Computed values

Experimentally, CdTe (P63mc) has a density of 5.9 g/cm³ (wurtzite, 300 K) and a = 4.57, c = 7.47 Å (hexagonal). At the LDA level, hexagonal CdTe in P6_3mc shows a mass density of 6.014 g/cm3, a mean nearest-neighbour (NN) spacing of 2.780 Å, a lattice parameter a of 4.534 Å, a unit cell dimension c of 7.446 Å and an average of the 4 shortest interatomic distances from the Te site of 2.782 Å.

According to PBEsol, Ti4W3IrSi8 in Pm (at 12 GPa) has a density of states N(E) averaged over approximately E_F ± 0.4 eV of 0.588 states/eV per atom.

According to LDA, InAlSb2 in P3m1 has a volume per atom of 31 Å^3/atom.

At the PBE+D3(BJ) level, Mo3ReS8 in Pmm2 shows a lattice parameter a of 3.134 Å, a length of lattice vector b of 12.06 Å, a unit cell dimension c of 5.452 Å, a mass density of 5.886 g/cm3, a mean nearest-neighbour (NN) spacing of 2.392 Å and a shortest bond length from S to its first coordination sphere of 2.369 Å.